Task: estimate the r2SCAN+rVV10 result for Na7Al2Sb5 [No. 11].
Answer: electron mass parallel to the b-axis 0.13 m₀, electron effective mass at 4° from [10−1] 0.79 m₀ and electron effective mass at 8° from [101] 3.0 m₀

Task: estimate the r2SCAN+U+rVV10 result for RbCuFe2Br8 [No. 12].
Answer: electron mass parallel to the b-axis 1.2 m₀